Within r2SCAN on HSE06 geometries, a gallium–phosphorus divacancy (v_Ga–v_P) in gallium(III) phosphide (charge +1, spin 1/2, about Cs symmetry, nucleus: P with 4 Ga at 2.36 to 2.38 Å, 3.84 Å from the atom with the most spin) (remark: the isotropic part lacks core polarization) is found to have an isotropic ³¹P hyperfine coupling constant of 38.1 MHz and a b(³¹P) (A∥ = a + 2b) of 16.4 MHz.